Computed values

At the r2SCAN+rVV10 level, the band of the bend of OH bonded to two Ga (mixed with the Ga-O stretch of OH bonded to Ga; the 6th highest in wavenumber of 6 such; 2 modes per cell) on hydroxylated β-Ga2O3(010) slab carrying 5.8 bridging and 5.8 terminal OH groups per square nanometer (slab model with a cell area of 1.4 nm²) (remark: such values missed their lab check in r2SCAN+rVV10; noisy force constants) shows an intensity-weighted mean harmonic frequency of 635 cm⁻¹.
At the RPBE level, C on S's site next to W on Mo's site in 2H-MoS2 (P63/mmc) (2H polytype, at the measured lattice, charge 0, Cs symmetry, local vibrational mode: the highest of 3, mainly a stretch of W-C) shows a ν_harm of 636 cm⁻¹.
At the r2SCAN+rVV10 level, the band of the antisymmetric Mo-F stretch of F bonded to Mo (one mode per cell) at the reacting site after the step O-H* + O-MoF5* → (O)2MoF4* + HF (earlier: MoF6 binds at O-H and loses F as HF) on hydroxylated α-Al2O3(0001) with a bridging OH density of 15.3 nm⁻² (slab model with a cell area of 1.4 nm²) (remark: such values missed their lab check in r2SCAN+rVV10; the product may have lower forms; less sure, as it couples to atoms that were held) shows a ν̃_harm of 452 cm⁻¹ and a harmonic band position after H → D exchange of 447 cm⁻¹.
According to r2SCAN+rVV10, a loss peak (mostly the antisymmetric C-H stretch of CH3 bonded to Si) in the infrared difference spectrum (after less before, reacting groups only, field normal to the surface, 20 cm-1 line width) of the step O-SiMe3* + Al2Me6 → O-Al2Me5* + SiMe4 (earlier: SiMe3(NMe2) binds at O-H and loses NMe2 as HNMe2) on (101)-oriented alpha-cristobalite SiO2 with 4.9 Q3 Si-OH surface sites per nm² (slab model with a cell area of 1.6 nm²) (remark: such values missed their lab check in r2SCAN+rVV10; the product may have lower forms) has a ν̃_harm of 3102 cm⁻¹.
At the RPBE at r2SCAN's lattice level, a pair made of the N self-interstitial and the N self-interstitial (N_i–N_i) in wurtzite AlN (charge 0, C1 symmetry, local vibrational mode: the 3rd highest of 3) shows a ν_harm of 1032 cm⁻¹.
According to RPBE at r2SCAN's lattice, a pair made of a Mg dopant on a Si site and a Ti dopant on a Si site (Mg_Si–Ti_Si) in 4H-SiC (4H polytype, charge -1, C1 symmetry, local vibrational mode: the highest of 4, mostly of atoms other than the defect's Mg, in a phonon gap) (remark: its lab check passed, but had no case like this) has a ν_harm of 693 cm⁻¹.
At the PBEsol level, the band of the rock of NH2 bonded to Si (3 modes per cell) at the reacting site before the step N-H* + Mo(NtBu)2(NMe2)2 → N-Mo(NtBu)2(NMe2)* + HNMe2 on β-Si3N4(0001) with 6.0 NH2 and 6.0 NH per nm² (1.5 nm² cell) (remark: such values missed their lab check in r2SCAN+rVV10) shows an intensity-weighted mean harmonic frequency of 869 cm⁻¹.
According to r2SCAN+rVV10, a loss peak (mostly the Si-H stretch of SiH bonded to Cl and two Rh) in the infrared difference spectrum (after less before, reacting groups only, field normal to the surface, 20 cm-1 line width) of the step SiH2Cl* → SiH2* + Cl* (earlier: SiH2Cl2 dissociates at its bond to Cl) on pristine Rh(111) slab (slab model with a cell area of 1.0 nm²) (remark: such values missed their lab check in r2SCAN+rVV10; the product may have lower forms) has a ν̃_harm of 2195 cm⁻¹.